amorphous InGaZnO4 with a low mass density of 5.24 g cm⁻³, O atom (neighbours Ga at 1.91 Å (which has 3 O), Zn at 1.92 Å (4 O), Zn at 1.94 Å (3 O), Zn at 2.09 Å (4 O); 2.81 Å from the defect) at an O vacancy (charge +1; the missing O was bonded to 1 In, 1 Ga and 1 Zn; nearest metals Ga at 1.6 Å, Zn at 2.4 Å, In at 3.3 Å, Zn at 3.3 Å and Zn at 3.4 Å)
functional: LAK on r²SCAN geometries
remark: not checked against measurements; a learned potential made the glass; this form is never the stable one in HSE06
isotropic ¹⁷O hyperfine coupling: -67.8 MHz
principal ¹⁷O hyperfine value (smallest in size): -55.8 MHz
principal ¹⁷O hyperfine value (middle in size): -56.0 MHz
principal ¹⁷O hyperfine value (largest in size): -91.6 MHz